Calculated properties

| Formula | Space group | System | Theory | Result |
|---|---|---|---|---|
| C7H8S | P21 | - | r2SCAN+rVV10 | cell volume per atom 10.2 Å3/atom |
| LaSiO | R-3m | - | MS1 | onset energy of strong light absorption (abs. coeff. 10/μm) 1.970 eV; reflectivity at 589 nm 34.58 %; 589 nm refractive index 3.684; Im(ñ) at 589 nm 0.766; 193 nm refractive index 1.926; Im(ñ) at 193 nm 1.744 |
| HfZrTi2V2Ru2 | P-4m2 | - | HSE06 | cell volume per atom 16.6 Å3/atom |
| Ba3 In2 O6 | I4/mmm, tetragonal | +1.5% strain along the [100] axis, no transverse cell relaxation | r²SCAN | calculated minimum direct band gap 1.853 eV |